OH on Sb's site in free-standing monolayer antimonene (buckled honeycomb) by HSE06 (remark: such values missed their lab check) => transition level above valence band (+1/0) -0.11 eV, transition level below conduction band (+1/0) 1.92 eV, transition level relative to the vacuum level (+1/0) -5.36 eV, transition level above valence band (0/-1) 1.45 eV, transition level below conduction band (0/-1) 0.35 eV, transition level relative to the vacuum level (0/-1) -3.79 eV
α-aluminium oxide (R-3c), pair made of a C-for-Al substitution and an O vacancy defect, net magnetization 1 μB (q = 0), 2 μB (q = -1) by HISS (remark: it has rearranged away from the named sites; one charge is never the lowest (negative U); the same atoms are lower as another defect) => mass-weighted displacement ΔQ between the charge states (0/-1) 3.69 amu^½ Å, largest displacement of an atom between the charge states (0/-1) 0.71 Å
near-interface Si vacancy in a pseudomorphic Si0.75Ge0.25/Si(001) heterostructure, 3.4 Å from interface 1 on the Si side by HSE06 (remark: one site in one model; a nearby site is lower; a lower state of another sort isn't counted; this method missed its lab check) => transition level above valence band of Si0.75Ge0.25 (0/-1) 0.47 eV
Ru(CO)5* → Ru(CO)4* + CO* on Ru(0001) with 7.5 CO/nm² preadsorbed, surface cell area 1.59 nm² by harmonic transition-state theory on RPBE//rev-vdW-DF2 (remark: a ligand is bound by another atom than usual; an adsorbed state may be short-lived; the saddle has no imaginary mode on a rigid slab; may be too fast, as any rise to the separated fragments isn't counted) => log10 of the forward rate constant in s⁻¹ (200 °C) 11.9, log10 of the forward rate constant in s⁻¹ (300 °C) 12.3, log10 of the forward rate constant in s⁻¹ (400 °C) 12.5
c-boron monoarsenide, pair made of a C-for-As substitution and a B vacancy defect, ground-state configuration in each charge state by r2SCAN (remark: the spin is unsure; not checked against measurements) => transition level above valence band (-1/-2) 0.83 eV, pressure coefficient of the transition level's height above the valence band (-1/-2) -2 meV/GPa, pressure coefficient of the transition level's depth below the conduction band (-1/-2) -5 meV/GPa
reaction [Zn(C6H5N3)(H2O)5]²⁺ + C6H5N3 ⇌ [Zn(C6H5N3)2(H2O)4]²⁺ + H2O in aqueous solution, ligand, in any protonation state: benzotriazole by ωB97M-V/SMD//B3LYP-D4 with no outer waters (remark: this method missed its lab check; the method's mean absolute error on like measurements is 9.3 log units) => log10 of the binding constant at 25 °C 1.2, standard Gibbs energy of reaction at 25 °C -7.1 kJ/mol
hydroxylated monoclinic HfO2(-111) surface (terminal OH 2.3 nm⁻², bridging OH 2.3 nm⁻²) after OH-to-Br substitution of 0.8 nm⁻², recoil ejection of Br from the surface, 1.31 nm² slab at 0 K, outermost Br launched along the outward normal, 3 bonds to substrate Hf by RPBE on r²SCAN geometries (remark: not checked against measurements) => frozen-atom removal energy (to take neutral Br far away with every atom frozen) 4.50 eV
subsurface F interstitial in NiAl(110) (Al/Ni termination), most favorable subsurface site in the top 2.15 Å for the most weakly adsorbed atom at a coverage of 5.7 F atoms per nm² (4 per supercell), the rest left on the surface by rev-vdW-DF2 => largest displacement of a host atom (in the cell, from all its F atoms together) 0.79 Å, strain energy of the host lattice (in the cell, from all its F atoms together) 2.45 eV
carborundum (F-43m), F substituting for C at the C core of a 90° Shockley partial, Burgers vector 1/6⟨112⟩, line along ⟨110⟩, glide plane (111), core structure: glide set, with the double-period reconstruction, one defect per 12.3 Å of line by HSE06 on r²SCAN geometries (remark: not checked against measurements) => most stable charge state (at the core, Fermi level at mid-gap) 1 e, most stable charge state (in the bulk, Fermi level at mid-gap) 2 e, transition level above the bulk valence band (+3/+2, in the bulk) 1.09 eV, transition level above the bulk valence band (+2/+1, in the bulk) 1.24 eV
gaseous AlCl3(NMe3), name: trichloro(trimethylamine)aluminium by binary-encounter-Bethe (BEB) theory on G0W0 levels//ωB97X-D3(BJ) (remark: not checked against measurements) => electron-impact ionization rate coefficient (Maxwellian electrons, kT = 2 eV) 4.1e-16 m³/s, electron-impact ionization rate coefficient (Maxwellian electrons, kT = 3 eV) 4e-15 m³/s, electron-impact ionization rate coefficient (Maxwellian electrons, kT = 5 eV) 2.9e-14 m³/s, electron-impact ionization rate coefficient (Maxwellian electrons, kT = 10 eV) 1.6e-13 m³/s
beta-Ga2O3 (010) (clean surface), Cl atom (bonded to 2 Ga of the surface) of the adsorbed product of the step TiCl4 → TiCl3* + Cl*, surface coverage 0.73 nm⁻² by r²SCAN ΔSCF on r²SCAN+rVV10 geometries (remark: its lab check passed, but had no case like this; the surface is metastable, as it has a lower form; the product may have lower forms) => core-level Cl 2p3/2 binding energy (from the vacuum level of the adsorbate-free surface, calibrated to one measured line) 205.37 eV
gas-phase dissociative electron attachment e⁻ + ScCl2(OtBu) → ScCl(OtBu) + Cl⁻ by PBE0-D3(BJ)//ωB97X-D3(BJ) (remark: not checked against measurements) => thermochemical threshold energy at 0 K 1.69 eV
bilayer of a-HfO2 on top of a-InGaZn4O7, O atom (bonded to 2 Zn at 1.97 to 2.04 Å and 1 In at 2.05 Å; 2.8 Å from the defect's centre; 5.5 Å into the amorphous InGaZn4O7 from the interface) at an O vacancy (charge +2; 5.5 Å into the amorphous InGaZn4O7 from the interface) in a stack by HSE06 ΔSCF (remark: atoms' shifts narrowly missed their lab check; one small model of the interface; includes a wider rearrangement of the stack) => core-level O 1s binding-energy shift (relative to the mean line inside the amorphous InGaZn4O7 without the defect) 0.31 eV
fully OH-functionalized Si(111), one OH per top-layer atom, O atom (in Cl2MoO2; bonded to Mo; accepting an H bond from O) of reacted MoO2Cl2 (split into Cl2MoO (on O) and O (on Si)), surface coverage 0.87 nm⁻² by PBEsol ΔSCF on r²SCAN+rVV10 geometries (remark: not checked against measurements; an idealized termination; other products may be lower; less sure, as electrons probably drifted into a level that the hole pulls down) => core-level O 1s binding-energy shift (relative to O bonded to Mo in gaseous MoO2Cl2) -3.07 eV
carbon (Fd-3m), Ni on a lattice site, charge +1, spin 1/2, about C2v symmetry, nucleus: Ni with 4 C at 1.75 to 1.78 Å, part of the defect and with the most spin by HSE06 (remark: transition-metal guests' couplings missed their lab check; much of the isotropic part may be the PAW potential's error; the orbital term is left out, and may be large) => isotropic ⁶¹Ni hyperfine coupling a 4.44 MHz
clean Ir(111), C atom (in C5H7O2; bonded to 3 H and C; one of 2 alike) of the adsorbed product of the step Cu(acac)2 → Cu(acac)* + acac*, surface coverage 0.98 nm⁻² by RPBE ΔSCF on r²SCAN+rVV10 geometries (remark: its lab check passed, but had no case like this; the product may have lower forms) => core-level C 1s binding energy (from the Fermi level, calibrated to one measured line) 284.80 eV